First-principles data

formula	symmetry	system	functional	remark	result
B2 ScRh	Pm-3m, No. 221	electron transport	r2SCAN + spin-orbit coupling	The undoped crystal's own electrons and holes change the coefficient by 10 μV/K or more up to 10²¹ per cm³ at 300 K, up to 10²¹ at 600 K and up to 10²¹ at 900 K, and the second set's often at heavier doping and lower temperature too. Those values hang on the overlap, and on giving electrons and holes the same relaxation time	(PF/τ)_max (300 K) 0.76 ×10¹⁰ W/(m K² s); (PF/τ)_max (600 K) 4.3 ×10¹⁰ W/(m K² s); (PF/τ)_max (900 K) 10 ×10¹⁰ W/(m K² s)
Cs2Te	Pnma, No. 62	hole transport	r2SCAN + spin-orbit coupling	-	Seebeck coefficient α for a doping density of 1e+18/cm³ at 300 K 595 uV/K; Seebeck coefficient α for a doping density of 1e+19/cm³ at 300 K 399 uV/K; Seebeck coefficient α for a doping density of 1e+20/cm³ at 300 K 218 uV/K; Seebeck coefficient α for a doping density of 1e+21/cm³ at 300 K 78 uV/K
stillwellite-type PrGeBO5	P31, No. 144	temp. 300 K	r2SCAN	-	lattice thermal conductivity along the a axis within a single 100 nm grain 2.0 W m⁻¹ K⁻¹; lattice thermal conductivity along the b axis within a single 100 nm grain 2.0 W m⁻¹ K⁻¹; grain-interior phonon thermal conductivity parallel to c at 100 nm grain size 3.9 W m⁻¹ K⁻¹
HfTi2N4	Cmcm	-	r2SCAN + spin-orbit coupling	The undoped crystal's own electrons and holes change the coefficient by 10 μV/K or more up to 10²¹ per cm³ at 300 K, up to 10²¹ at 600 K and up to 10²¹ at 900 K, and the second set's often at heavier doping and lower temperature too. Those values hang on the overlap, and on giving electrons and holes the same relaxation time. r2SCAN can close a real gap. HSE06 gives these bands no gap	Seebeck coefficient α at 300 K without doping 2 uV/K; Seebeck coefficient α at 600 K without doping 2 uV/K; Seebeck coefficient α at 900 K without doping 3 uV/K
Ca2LaNbO6	Pc	-	r2SCAN	-	average frequency weighted by the Ca partial VDOS 224 cm⁻¹; average frequency weighted by the La partial VDOS 126 cm⁻¹; average frequency weighted by the Nb partial VDOS 247 cm⁻¹; average frequency weighted by the O partial VDOS 386 cm⁻¹
β-Mg2V2O7	-	1s core orbital of oxygen	HSE06	-	core-electron binding energy (CEBE) measured from the VB top 526.50 eV
YCoGe2	Cmcm	-	r2SCAN	-	electrical resistivity at 300 K 21.0 micro-ohm cm
La2Ti2O5Se2	C2/m	at 300 K	r2SCAN	-	median phonon mean free path for heat conduction 15 nm; median speed of heat-carrying phonons 2.7 km s⁻¹; κ-weighted median phonon relaxation time 5.0 ps